Calculated properties

Formula & Space group & System & Functional & Remark & Result \\
\hline
selenium monosulfide & P212121, #19 & - & HSE06+D3(BJ) & - & calculated max. energy gap near EF 2.163 eV; calculated E_gap (HOMO-LUMO) 2.163 eV \\
FeBi2F8 & C2/m, #12 & neutral Bi interstitial (Bi_i), 33-atom cell & PBEsol+DMFT & - & maximum long-time d-shell magnetic moment in the paramagnetic phase 3.933 μ_B; largest equal-time local magnetic moment of any d shell 3.949 μ_B \\
BaRhPtIn2 & P4/nmm, #129 & - & optB88-vdW & doubtful: it includes the strain energy of another functional's geometry & ΔEf -0.6 eV/atom \\
YCuO3 & Pbcm, #57 & Zn substituting for Cu (Zn_Cu), 1 in 8 & PBEsol & - & calculated E_gap (HOMO-LUMO) 0.212 eV \\
Zr3Ir2PdAl3 & P-62m, #189 & (10-10) facet, 12.3 Å film & MACE-MPA-0 (machine-learned potential) & - & surface energy 1.9 J m-2 \\
MgLaZn2In & I-4m2, #119 & - & r2SCAN & - & a-axis lattice constant 4.432 angstrom; unit-cell edge length c 11.45 angstrom; density 6.037 g/cm³; mean nearest-neighbour distance 2.751 angstrom; minimum interatomic distance 2.436 angstrom \\
Pb5SSe2Te2 & C2/m, #12 & - & HSEsol & - & calculated E_gap 0.8 eV \\
aluminium vanadate & Cmcm, #63 & - & PBEsol & - & polycrystalline transverse sound velocity 4.392 km/s; elastic-constant Debye temperature TD 656.3 K \\